Simulation summary

Formula; Space group; Case; Method; Remark; Result
a 4-layer stack of BN in Ab Ca Ac Ca stacking; -; sites lettered from the bottom, anions in capitals; r2SCAN+rVV10; -; in-plane lattice parameter a constrained to the monolayer value 2.498 Å
amorphous SiO2 with 4.1 OH per nm²; -; "reaction O-H* + Ru(EtCp)2 → O-Ru(EtCp)* + EtCpH (Ru(EtCp)2 = bis(ethylcyclopentadienyl)ruthenium) at a full inhibitor layer of butyltrihydroxysilane (bound by Si(nBu)(OH)3 + H* → SiC4H11O2* + H2O; 2.8 per nm²), less one molecule per cell,, 1.45 nm² cell"; ωB97M-V//r2SCAN+rVV10; "not checked against measurements; one patch of a glass that a learned potential made; the slab has a lower form"; ΔE_r for forming the adsorbed products from the non-interacting reactants 0.39 eV
bare α-Al2O3 (0001) substrate; -; "surface O atom (bonded to 2 Al, and to Mo of the adsorbate; 0.1 Å below the adsorbate-free surface's top heavy atom) beside the adsorbed product of the step MoCl5 → MoCl4* + Cl*, θ = 0.73 nm⁻²"; HSE06 ΔSCF on r2SCAN+rVV10 geometries; "its lab check passed, but had no case like this; the product may have lower forms"; "BE(O 1s) relative to E_vac of the surface prior to adsorption (single-line experimental calibration) 535.65 eV; O 1s chemical shift referenced to the substrate's own O 1s line 0.41 eV"
a-In–Ga–Zn–O with cation ratio In:Ga:Zn = 5:1:3; -; O atom (bonded to 4 In at 2.12 to 2.19 Å), defect-free quenched configuration #4; HSE06 on r2SCAN geometries; "such values missed their lab check; a learned potential made the glass"; C_Q(¹⁷O) 2.69 MHz
slab model of the orthorhombic Pca21 ZrO2 (111) surface (free-standing, 5 cation layers); -; bulk polarization along c, pristine surfaces; r2SCAN+rVV10; not checked against measurements; "cation sublattice layer spacing L1–L2 (L1 at the positive face of the polarization P) 2.948 Å; cation sublattice layer spacing L2–L3 (L1 at the positive face of the polarization P) 2.988 Å; cation sublattice layer spacing L3–L4 (L1 at the positive face of the polarization P) 2.982 Å; cation sublattice layer spacing L4–L5 (L1 at the positive face of the polarization P) 2.967 Å"
an O vacancy near the interface of SiO2 on Si3N4; -; 2.7 Å into the amorphous SiO2 from interface 1, at a site bonded to 2 Si, Fermi level at the VBM of amorphous Si3N4, against O2 molecules; DFT-HSE06; "one site in one model; not checked against measurements"; "formation energy (q = +2) 4.45 eV; formation energy (q = +1) 5.27 eV; formation energy (q = 0) 6.38 eV; formation energy (q = -1) 10.13 eV; formation energy (q = -2) 14.64 eV"
β-Si3N4; P63/m; Ta on Si's site, net spin 1 μB at charge -2 and 0 μB at charge -3; DD-r2SCAN; "one vibration describes it poorly; such values missed their lab check"; "S_HR in charge state -2, from the geometry of charge state -3 32; effective vibrational energy ħΩ of the charge -2 state along the -2/-3 configuration coordinate 50 meV; S_HR in charge state -3, from the geometry of charge state -2 31; effective vibrational energy ħΩ of the charge -3 state along the -2/-3 configuration coordinate 42 meV; full width at half maximum of the emission band at 0 K for hole capture at charge -3 0.44 eV"
Pbca HfO2 doped with W on 6.25% of cation sites, charge-compensated by vacancies on 3.12% of cation sites; -; zero pressure, one Hf29W2O64 SQS; r2SCAN+rVV10; -; cell volume divided by the number of cation sites 32.62 Å³
tetragonal (P42/nmc) HfO2:Lu with Lu at a cation-site fraction of 18.8% and compensating V_O at an O-site fraction of 4.69%; -; zero pressure, one Hf26Lu6O61 SQS; DFT (LDA); "the same calculation in r2SCAN+rVV10 missed its lab check; the tetragonal cell is distorted, and is tetragonal only on average; nearer to cubic than to tetragonal"; "tr(ε^S)/3 (static, relative) 26.8; lowest principal clamped static permittivity ε^S 24.9; middle eigenvalue of the static dielectric tensor at fixed strain 25.7; largest principal low-frequency dielectric constant, clamped (fixed strain) 29.7"
Y_W point defect in suspended monolayer 2H-WS2; -; -; rev-vdW-DF2; a further charge may be stable; preferred charge state when the Fermi level lies at the middle of the band gap -1 e
amorphous In-Ga-O with In:Ga = 1:5; -; "O atom (bonded to 1 In and 2 Ga; 2.81 Å from the defect) at an O vacancy holding one H (charge +1; as H on metal; the missing O was bonded to 3 Ga; nearest metals Ga at 1.9 Å, Ga at 2.1 Å, Ga at 2.3 Å, In at 3.0 Å and Ga at 3.4 Å)"; DFT-r2SCAN; "not checked against measurements; a learned potential made the glass; without the cell's charged background, about 0.2 eV higher per unit of positive charge; with the core hole its sign may differ"; "initial-state chemical shift of the O 1s binding energy from its mean in the defect-free film -0.34 eV; change in the atom's initial-state O 1s binding energy on introducing the defect 0.24 eV"
zinc-blende AlP; -; tantalum replacing aluminum, uncharged, 2 unpaired e⁻; PBEsol (partly with r2SCAN force constants) + T-matrix and Boltzmann transport; "the same calculation in r2SCAN missed its lab check; leaves out scattering by the defect's spin or reorientation"; "n_defect for a 10% reduction in κ_L at 300 K 1.5e+18 cm^-3; n_defect for a 50% reduction in κ_L at 300 K 4.9e+19 cm^-3"